First-principles data

MgZnSi₂P₄ in No. 82, Au at the Mg position (AuMg), substitution level 1/5 by LC-ωPBE → calculated gap between filled and empty levels 4.501 eV, net spin moment of the cell 1 μB, largest spin moment on one atom 0.249 μB
TiSn₃S₈ in No. 164, Br at the S position (BrS) (site 3 of 4), substitution level 1/24 by rev-vdW-DF2 (remark: doubtful: the moment doesn't fit the electron count, so bands are partly filled on this k-mesh) → calculated gap between filled and empty levels 0.000 eV
V₅O₁₂ in No. 1, neutral O vacancy defect (Va_O) (site 8 of 12), 34 atoms/cell by PBEsol → calculated gap between filled and empty levels 0.000 eV
LiRaFeF6 in P312, neutral Cu interstitial, 27-atom cell by DSH → calculated gap between filled and empty levels 0.000 eV, net spin moment of the cell 14 μB, largest spin moment on one atom 4.240 μB
Cd₃SSe₂ in No. 9, As at the S position (AsS), substitution level 1/6 by HSE06 → calculated gap between filled and empty levels 0.494 eV, net spin moment of the cell 1 μB, largest spin moment on one atom 0.386 μB
SiC2N4 in Pn-3m, Cu substituting for Si, 1 in 4 by B1WC (remark: doubtful: the result may have an error that comes from the set-up or the analysis) → calculated gap between filled and empty levels 0.000 eV
ordered Sn₀.₄₃₇₅Ge₀.₃₁₂₅Si₀.₂₅ in No. 1, neutral antisite Sn on the Ge sublattice (SnGe) (next to 1 Ge and 3 Sn), 32 atoms/cell by PBEsol → calculated gap between filled and empty levels 0.000 eV
Ga₄NP₃ in No. 160, Sb at the P position (SbP) (site 2 of 3), substitution level 1/12 by r2SCAN → calculated gap between filled and empty levels 0.000 eV
tetragonal strontium molybdate, Re at the Sr position (ReSr), substitution level 1/4 by DD-RSH-CAM → calculated gap between filled and empty levels 3.475 eV, net spin moment of the cell 1 μB, largest spin moment on one atom 1.739 μB
In₂NP in No. 25, O at the N position (ON) (site 2 of 2), substitution level 1/6 by optB88-vdW → calculated gap between filled and empty levels 0.000 eV
HgTe in F-43m, Ca substituting for Hg, 1 in 16 by N12 → calculated gap between filled and empty levels 0.000 eV
Cd₆S₄SeTe in No. 156, In at the Cd position (InCd) (site 5 of 6), substitution level 1/18 by r2SCAN → calculated gap between filled and empty levels 0.000 eV
In₅SnSb₃Te in No. 1, Mg at the In position (MgIn) (site 5 of 5), substitution level 1/15 by r2SCAN → calculated gap between filled and empty levels 0.000 eV
Hf2TiVO8 in Pmmm by HSE06 → calculated gap between filled and empty levels 2.477 eV, largest spin moment on one atom 0.892 μB
layered lithium chromium oxide, N at the O position (NO), substitution level 1/14 by mBJ (remark: not the ground state) → calculated gap between filled and empty levels 2.070 eV
Ti₂SnPtS₈ in No. 156, neutral antisite Sn on the S sublattice (SnS) (site 5 of 8), 36 atoms/cell by r2SCAN → calculated gap between filled and empty levels 0.000 eV